Computed values

Fe5O8 (C2/m, monoclinic), (100) surface, 9.5 Å thick film by DFT-HSE06 (remark: doubtful: this k-mesh is coarse for a metal) → electron affinity χ 3.99 eV
RhSbO4 (P2_1/c, monoclinic), (010) surface, 9.2 Å thick film by BLYP → ionization potential (IP) 5.80 eV
BaSr2AlO4F (I4/mcm, tetragonal), point defect Ge_Al, 1 out of 4 by DFT-r2SCAN → net spin magnetization integrated over the cell 1 μ_B, largest on-site spin moment 0.152 μ_B
ZnBr2, neutral point defect V_Br in a sheet, calculated in a cell of 36 atoms by DFT-r2SCAN → workfunction 3.39 eV